Calculated properties

amorphous InGaZnO4, O atom (bonded to 3 In and 1 Ga; 3.05 Å from the defect) at an O vacancy holding one H (charge +1; as H on metal; the missing O was bonded to 1 In, 1 Ga and 1 Zn; nearest metals Ga at 2.0 Å, In at 2.3 Å, Zn at 2.5 Å, Ga at 2.8 Å and Ga at 3.2 Å) by HSE06 on r2SCAN geometries (remark: such values missed their lab check; a learned potential made the glass) -> ¹⁷O QCC (C_Q) 1.50 MHz
amorphous indium gallium zinc oxide with an atomic ratio of In:Ga:Zn = 1:3:2, O atom (bonded to 3 In and 1 Ga; 3.23 Å from the defect) at interstitial H (charge +1; as a hydroxyl; nearest metals Zn at 2.4 Å, In at 2.5 Å, In at 2.8 Å, Ga at 2.9 Å and Zn at 2.9 Å) by HSE06 on r2SCAN geometries (remark: such values missed their lab check; a learned potential made the glass) -> ¹⁷O QCC (C_Q) -2.72 MHz
amorphous indium gallium zinc oxide with an atomic ratio of In:Ga:Zn = 1:3:6, O atom (bonded to 2 Ga and 1 Zn; 3.22 Å from the defect) at interstitial H (charge +1; as a hydroxyl; nearest metals Ga at 2.4 Å, In at 2.6 Å, In at 2.6 Å, Zn at 2.7 Å and Zn at 2.9 Å) by LAK on r2SCAN geometries (remark: such values missed their lab check; a learned potential made the glass) -> ¹⁷O QCC (C_Q) 4.62 MHz
amorphous indium gallium zinc oxide with an atomic ratio of In:Ga:Zn = 3:1:2, O atom (bonded to 2 In, 1 Ga and 1 Zn at 1.82 to 2.62 Å), pristine structure from quench run 6 by HSE06 on r2SCAN geometries (remark: such values missed their lab check; a learned potential made the glass) -> ¹⁷O QCC (C_Q) 4.43 MHz